Simulation summary

orthorhombic VY₂SbO₇ (#74)
functional: r2SCAN+U
computed smallest valence-to-conduction band separation at the same k-point: 1.38 eV

cubic TaTi₃N (#221)
functional: r²SCAN
bulk modulus: 188 GPa

tetragonal Ru₂YSi₂ (#139)
functional: r2SCAN, harmonic
min ω_opt(Γ) (r2SCAN, < 0 if imaginary): 140 1/cm
highest Γ-point phonon frequency without LO-TO splitting (r2SCAN): 400 1/cm
ω_min at cell-doubling q-points (r2SCAN, negative if imaginary): 91 1/cm
most negative vibrational frequency with the r2SCAN meta-GGA (0 if all frequencies are real): 0 1/cm
highest phonon frequency calculated with r2SCAN: 400 1/cm
r2SCAN phonon frequency averaged over all modes: 242 1/cm

monoclinic MnSr₂Cl₆ (#14)
functional: r2SCAN+U
computed energy band gap: 4.45 eV

tetragonal Bi₂LuO₄Cl (#123)
functional: r²SCAN
density: 8.76 g/cm^3
energy relative to competing phases: -56 meV/atom
cohesive energy (E_coh): 4.90 eV atom⁻¹

tetragonal CuKTe₂ (#129)
functional: r2SCAN+rVV10
E_form: -0.56 eV atom⁻¹

SiAs4Se8 (F-43m), (100) surface
functional: the study of adsorption in HSE06+D4 (starting from r2SCAN+rVV10's structures)
ΔE_ads of O (HSE06-D4): 1.40 eV
ΔE_ads of S (HSE06-D4): 0.98 eV
HSE06+D4 adsorption energy difference (O minus S): 0.424 eV

orthorhombic MnSr₂As₂ (#36)
functional: r2SCAN+rVV10
weighted surface energy γ̄ (Wulff shape): 0.906 J m-2

tetragonal SnBa₃O₅ (#130)
functional: HSE06
computed smallest valence-to-conduction band separation at the same k-point: 3.29 eV
computed band gap in the presence of spin-orbit coupling: 3.29 eV

monoclinic ZnMg₂Te₃ (#9)
functional: DD-r2SCANH with spin-orbit coupling
computed energy band gap: 3.26 eV

tetragonal Ba₂S₃ (#109)
functional: evGW0
computed energy band gap: 3.63 eV

Cr2TeO6 (P42/mnm)
functional: r2SCAN+U+rVV10
E_form: -1.92 eV atom⁻¹

orthorhombic Sn₅Ir₃Ac₂ (#72)
functional: r²SCAN
E_form: -0.65 eV atom⁻¹

NaCuSe2 (Pnnm), (010) surface
functional: r²SCAN
IP: 5.75 eV

orthorhombic silicon monotelluride (SiTe) (#36)
functional: HSE06
computed smallest valence-to-conduction band separation at the same k-point: 1.08 eV
computed band gap in the presence of spin-orbit coupling: 0.92 eV
observed: SiTe (amorphous): optical gap 1.24 eV (mobility edge to mobility edge transition, pump-probe reflectivity)

cubic Zr₃HfO (310) surface (#221)
functional: r²SCAN
surface energy per unit area: 1.95 J m-2

rhombohedral Er₅P₄Se (#166)
functional: r²SCAN
E_form: -1.95 eV atom⁻¹

hexagonal InSc₂N (0001) surface (#194)
functional: the study of adsorption in HSE06+D4 (starting from r2SCAN's structures)
E_ads of CO (HSE06+D4): -3.09 eV

trigonal CdMgSeS (#156)
functional: HSE06
computed smallest valence-to-conduction band separation at the same k-point: 2.39 eV
density: 3.98 g/cm^3
energy relative to competing phases: 49 meV/atom

rhombohedral Al₂C₃N₆ (#167)
functional: r2SCAN+rVV10
modulus of rigidity: 56 GPa
Young's modulus: 145 GPa

infinite-layer CuCaO₂
functional: r2SCANh
E_form: -2.02 eV atom⁻¹

orthorhombic Ir₂NdB₂ (111) surface (#70)
functional: learned potential, on a structure that it relaxed and DFT didn't
CO adsorption energy from a machine learning potential (structure relaxed with that potential, not DFT): -1.60 eV

orthorhombic Al₄Cu₂LaSi (#25)
functional: r2SCAN+rVV10
mean atomic volume: 17.6 A^3/atom

MgO (Fm-3m), interstitial C
functional: the study of a defect (r2SCAN, against HSE06's band edges, with one trapped carrier's self-interaction removed)
defect formation energy E_f (E_F at midgap, most favorable chemical potentials): 8.08 eV
interstitial E_f at E_F = E_g/2 (elemental chemical potential): 8.08 eV

rhombohedral MoIn₆O₁₂ (#148)
functional: r²SCAN
ε_static (point-charge screening): 62.2

hexagonal InSc₃ (10-13) surface
functional: r²SCAN
electron work function: 3.52 eV

monoclinic PtOs₅ (#12)
functional: r²SCAN
magnetization M: 0.00 μB/atom

LaAgOS (P4/nmm)
functional: r²SCAN
density: 6.50 g/cm^3
energy relative to competing phases: -16 meV/atom
cohesive energy (E_coh): 5.37 eV atom⁻¹
observed: density 6.3 g/cm³ (directly measured, not from X-ray cell, measured density)

trigonal In₂Ti₄CN (0001) surface (#164)
functional: r²SCAN
surface energy per unit area: 1.99 J m-2

AgHgO2 (C2/m), neutral O vacancy, O-rich
functional: r²SCAN
formation enthalpy: 1.00 eV

cubic RbCs₂SbCl₆ (#225)
functional: HSE06
computed energy band gap: 4.16 eV

cubic WSi (#198)
functional: r²SCAN
mean atomic volume: 14.3 A^3/atom